{"formula": "the gas-phase dissociation Ru(CO)3(CNMe) → Ru(CO)3 + CNMe", "case": "CNMe: methyl isocyanide", "xc": "r2SCAN-D4//ωB97X-D3(BJ)", "remark": "not checked against measurements", "bond dissociation energy at 0 K [eV]": 2.14}
{"formula": "reaction SiCl(OSiH3)(g) → SiCl(g) + SiH3O(g)", "xc": "r2SCAN-D4//ωB97X-D3(BJ)", "remark": "not checked against measurements", "bond dissociation energy at 0 K [eV]": 5.23}
{"formula": "gas-phase dissociation SiMe2(SiH3) → SiMe2 + SiH3", "xc": "PBE0-D3(BJ)//ωB97X-D3(BJ)", "remark": "not checked against measurements", "bond dissociation energy at 0 K [eV]": 2.46}
{"formula": "the gas-phase dissociation MoHF5 → MoF5 + H", "xc": "B2GP-PLYP-D3(BJ)//ωB97X-D3(BJ)", "remark": "not checked against measurements", "bond dissociation energy at 0 K [eV]": 1.09}
{"formula": "removal of one iodine atom from an isolated AlFI molecule to leave AlF", "xc": "ωB97M-V//ωB97X-D3(BJ)", "remark": "not checked against measurements", "bond dissociation energy at 0 K [eV]": 1.21}
{"formula": "the gas-phase dissociation CBr3 → CBr2 + Br", "xc": "r2SCAN-D4//ωB97X-D3(BJ)", "remark": "not checked against measurements", "bond dissociation energy at 0 K [eV]": 2.47}
{"formula": "removal of one fluorine atom from an isolated WF4(OH) molecule to leave WF3(OH)", "xc": "PBE0-D3(BJ)//ωB97X-D3(BJ)", "remark": "not checked against measurements", "bond dissociation energy at 0 K [eV]": 4.87}
{"formula": "removal of one chlorine atom from an isolated PbOCl molecule to leave PbO", "xc": "CCSD(T)//ωB97X-D3(BJ)", "remark": "not checked against measurements", "bond dissociation energy at 0 K [eV]": 1.64}
{"formula": "the gas-phase dissociation SnEtCl2 → SnEtCl + Cl", "xc": "CCSD(T)//ωB97X-D3(BJ)", "remark": "not checked against measurements", "bond dissociation energy at 0 K [eV]": 2.55}
{"formula": "the gas-phase dissociation ZnEtBr → ZnEt + Br", "xc": "ωB97M-V//ωB97X-D3(BJ)", "remark": "not checked against measurements", "bond dissociation energy at 0 K [eV]": 4.03}
{"formula": "gas-phase dissociation chd → C6H7 (SMILES [CH]1C=CC=CC1) + H", "case": "parent molecule: 1,3-cyclohexadiene", "xc": "B2GP-PLYP-D3(BJ)//ωB97X-D3(BJ)", "remark": "not checked against measurements; spin-contaminated", "bond dissociation energy at 0 K [eV]": 3.17}
{"formula": "the gas-phase dissociation GeH2(SiH3) → GeH(SiH3) + H", "xc": "PBE0-D3(BJ)//ωB97X-D3(BJ)", "remark": "not checked against measurements", "bond dissociation energy at 0 K [eV]": 2.56}
{"formula": "gas-phase dissociation IrCp(C2H4)(CO) → Ir(C2H4)(CO) + Cp", "xc": "r2SCAN-D4//ωB97X-D3(BJ)", "remark": "not checked against measurements", "bond dissociation energy at 0 K [eV]": 4.06}
{"formula": "the gas-phase dissociation TaCl4(StBu) → TaCl4 + StBu", "xc": "r2SCAN-D4//ωB97X-D3(BJ)", "remark": "not checked against measurements", "bond dissociation energy at 0 K [eV]": 2.79}
{"formula": "gas-phase dissociation InCl3(thf) → InCl3 + THF", "case": "thf: tetrahydrofuran", "xc": "ωB97M-V//ωB97X-D3(BJ)", "remark": "not checked against measurements", "bond dissociation energy at 0 K [eV]": 1.19}
{"formula": "removal of one oxygen atom from an isolated GaOCl molecule to leave GaCl", "xc": "r2SCAN-D4//ωB97X-D3(BJ)", "remark": "not checked against measurements", "bond dissociation energy at 0 K [eV]": 3.25}